[PET-MAD-S 1.6 (machine-learned potential)] Zr2Ge2PI (P4mm): lowest q = 0 optical phonon frequency ν_opt (minus sign if imaginary) = 77.23 cm^-1
[SevenNet-l3i5+D3(BJ) (machine-learned potential)] Sr2ScBiO6 (strontium scandium bismuth oxide) (C2/c): lowest q = 0 optical phonon frequency ν_opt (minus sign if imaginary) = -91.88 cm^-1